Computed values

Calculations on NaLiAl2Se4 (sodium lithium aluminum selenide) (P4/mmm, no. 123) with PET-OMAD-S (machine-learned potential) yield an average volume per atom of 19 Å³/atom.